Calculated properties

Q: What does PBE0 give for the (v_O + Na_Zn) complex in wurtzite ZnO (P6_3mc, No. 186) (remark: a level of Na_Zn may be missing)?
A: The binding energy of the complex ((Na_Zn–v_O)^+ from Na_Zn^- + v_O^2+, energy released on pairing) is 1.32 eV and the binding energy of the complex ((Na_Zn–v_O)^- from Na_Zn^- + v_O^0, energy released on pairing) is 0.24 eV.

Task: estimate the r2SCAN with HSE06 band edges result for F_O in SbO(AsO4) (P2_12_12_1, No. 19) (site 4a at 0.08 0.82 0.03, in the growth that favours it most) (remark: further charges may be stable).
Answer: defect formation enthalpy with the Fermi energy at midgap -0.49 eV